{"compound": "monoclinic GeSi₃O₈", "space_group": "C2, no. 5", "system": "(001) biaxial strain, ε = -0.8%", "method": "HSE06@PBE", "calculated minimum direct energy gap [eV]": 6.759}
{"compound": "cubic TiMg", "space_group": "Pm3̄m, no. 221", "method": "PBE", "V/N [Å^3/atom]": 19.0}